DFT results

hexagonal CaMg3 [P63/mmc], (10-11) surface plane, 3.9 Å film
functional: GGA-PBEsol
theoretical band-gap energy: 0.0 eV

orthorhombic Hf2ZrRhAu2Al3 [Amm2], Ta at the Zr position, 1 in 4
functional: r2SCAN+D3(BJ)-ATM
DOS near E_F (about ±0.4 eV): 0.445 states/eV per atom

orthorhombic GdPd2Ge2 [Fmmm]
functional: GGA-PBEsol
total magnetic moment per atom: 1.4 Bohr magnetons per atom

monoclinic Ag2HgSe2 [C2/m], neutral Hg interstitial, 35-atom cell, from the pure elements
functional: GGA-PBEsol
ΔE_f: 0.7 eV